Calculations on MnP-type PdSi (Pnma) with GGA-PBE yield an average DOS within approximately ±0.2 eV of the Fermi level of 0.287 states/eV per atom.
With r²SCAN, we obtain for fluorite-type CoSi₂ (Fm3̄m) ((001) biaxial strain, ε = +1%) an average DOS within approximately ±0.2 eV of the Fermi level of 0.315 states/eV per atom and a mean Fermi velocity ⟨vF⟩ of 8.050 10⁵ m/s.